First-principles data

trigonal Ca₂Mg₃CdAs₄ (P3m1, trigonal) by r2SCAN+rVV10 → volume 23.2 Å³/atom
monoclinic PbMnSi₂O₆ (C2, monoclinic) by r2SCAN+U → theoretical band gap 3.87 eV
YSBr (Pmmn) by r2SCAN+D4 → energy to give off solid Br 2.24 eV per Br atom, mass that the first step gives off as Br 19.9 %
triclinic AlMoO₄ (P1̄, triclinic) by r²SCAN → bulk modulus 234 GPa